Calculated properties

Compound & Symmetry & System & Theory & Remark & Result \\
\hline
monoclinic P21/c HfO$_{2}$ co-doped with Ga (9.38%) and V (9.38%) on the cation sublattice & - & cell and ions relaxed to zero stress, single Hf$_{26}$Ga$_{3}$V$_{3}$O$_{64}$ SQS cell & HSE06 on r2SCAN+rVV10 geometries & not checked against measurements & calculated E$_{g}$ (counting any defect levels) 3.4 eV \\
monoclinic (P21/c) ZrO2 with Al on 12.5% of the cation sites and compensating vacancies on 3.12% of the O sites, with the dopants filling adjacent cation planes in turn, normal to the polar phase's c axis & - & stress-free, Zr28Al4O62 cell & r2SCAN+rVV10 & not checked against measurements; the monoclinic phase is strongly distorted & polycrystalline bulk modulus in the Hill approximation 190 GPa; shear modulus (Voigt–Reuss–Hill average) 80 GPa \\
single aluminum adatom supported on monolayer SnS$_{2}$ in the 1T phase & - & - & transition-state theory on r2SCAN+rVV10 & this method missed its lab check on barriers; a lower route may have been missed; may depend on the cell and k-mesh & per-path rate constant for hopping in the lowest-barrier direction at 25 °C 4.8e-13 s⁻¹; per-path rate constant for hopping in the lowest-barrier direction at 100 °C 7.2e-08 s⁻¹; per-path rate constant for hopping in the lowest-barrier direction at 250 °C 0.058 s⁻¹; per-path rate constant for hopping in the lowest-barrier direction at 400 °C 110 s⁻¹ \\
bare tetragonal SrTiO3(001), TiO2-ended & - & ordered monolayer of the sulfonic acid C8H18O3S (R-SO3H → RSO3* + H*, R = octyl, H* on a surface anion), molecules packed at 4.95 per nm², 3 to a cell & rev-vdW-DF2 & this kind of calculation missed its lab check; such changes were mostly too negative & change in work function after coating, taken as the vacuum-level step with band bending neglected -0.36 eV \\
interstitial Ru in amorphous CaMgSi$_{2}$O$_{6}$ & - & charge state q = +1, lowest-energy site per supercell, averaged over supercells & r2SCAN meta-GGA & a learned potential made the glass & net Bader charge of Ru 0.66 e; spin moment of the whole cell (N↑ − N↓) 2 μ_B \\
OH-terminated anatase TiO$_{2}$(001) with 4.7 terminal OH groups per nm² & - & reaction OH* + EtOH → OEt* + H2O (surface group's replacement), A = 1.28 nm² per surface cell & transition-state theory on RPBE//r2SCAN+rVV10 & not checked against measurements & decadic logarithm of the rate per available site in 1/s, from the gas phase over the barrier, at 1 Torr and 100 °C -9.1; decadic logarithm of the rate per available site in 1/s, from the gas phase over the barrier, at 1 Torr and 200 °C -7.1; decadic logarithm of the rate per available site in 1/s, from the gas phase over the barrier, at 1 Torr and 300 °C -5.7; decadic logarithm of the rate per available site in 1/s, from the gas phase over the barrier, at 1 Torr and 400 °C -4.7; log10 of the rate coefficient in s⁻¹ for crossing the barrier out of the adsorbed state at 100 °C -0.6; log10 of the rate coefficient in s⁻¹ for crossing the barrier out of the adsorbed state at 200 °C 2.2 \\
B1 MgO & - & C interstitial, charge +4, defect conc. 1E20 cm-3, w/o free-carrier scattering & r2SCAN + T-matrix and Boltzmann transport & this method missed its lab check on dopants that give free carriers; the defect's scattering is probably a little low & 200 K lattice thermal conductivity 46.1 W m⁻¹ K⁻¹; 400 K lattice thermal conductivity 26.1 W m⁻¹ K⁻¹; 600 K lattice thermal conductivity 18.4 W m⁻¹ K⁻¹ \\
Ni & Fm$\bar{3}$m & stretched along [100], otherwise unconstrained & r2SCAN meta-GGA & not checked against measurements; in PBEsol an instability sets in before the peak & critical engineering strain ε$_{c}$ at peak tensile stress 32.5 % \\
HfO$_{2}$($\bar{1}$11) (monoclinic, hydroxylated, terminal OH 2.3/nm², bridging OH 2.3/nm²) & - & band of the O-H stretch of hydrogen-bonded OH bonded to two Hf (the lower in wavenumber of 2 such; one mode per cell) at the reacting site after the step O-H* + Si(nPr)Cl3 → O-Si(nPr)Cl2* + HCl, in-plane cell area of 1.3 nm² & r2SCAN+rVV10 & such values missed their lab check in r2SCAN+rVV10; the product may have lower forms; rough for a hydrogen-bonded group & anharmonic vibrational frequency in the Morse approximation 2997 cm^-1 \\
bare Pd(111) & - & surface Pd atom (bonded to 9 Pd, and to C of the adsorbate; 0.2 Å above the adsorbate-free surface's top heavy atom) beside the adsorbed product of the step AlMe3 → AlMe2* + Me*, coverage 0.95 per nm² & r2SCAN+rVV10 & the product may have lower forms & shortest Pd-Pd bond distance 2.72 Å; longest Pd–Pd bond 2.87 Å; r(Pd_surf–C_ads) 2.04 Å \\
gas-phase conversion of VOCl$_{3}$ to VO(SiCl$_{3}$)Cl$_{2}$ via silylation by Si$_{2}$Cl$_{6}$ with release of SiCl$_{4}$ & - & - & transition-state theory with Eckart tunneling on PBE0-D3(BJ)//ωB97X-D3(BJ) & not checked against measurements & log10 k at 100 °C (high-pressure limit, k in cm³ molecule⁻¹ s⁻¹) -46.7; log10 k at 200 °C (high-pressure limit, k in cm³ molecule⁻¹ s⁻¹) -40.1; log10 k at 300 °C (high-pressure limit, k in cm³ molecule⁻¹ s⁻¹) -35.8; log10 k at 400 °C (high-pressure limit, k in cm³ molecule⁻¹ s⁻¹) -32.8 \\
substitutional Al on an Si site at the coincidence interface between tetragonal WSi$_{2}$(110) and Si-terminated cubic 3C-SiC(111) & - & one impurity atom per 0.71 nm², near-coincidence match of 4:9 surface cells, in-plane rotation 0.2°, misfit accommodated by straining SiC -1.7% and -2.5% & r2SCAN meta-GGA & not checked against measurements; an idealized interface, with no sites tried inside the SiC & ΔE$_{FS}$ of a substitutional solute, bulk WSi$_{2}$ site to WSi$_{2}$ fracture surface (negative if bound) -0.09 eV \\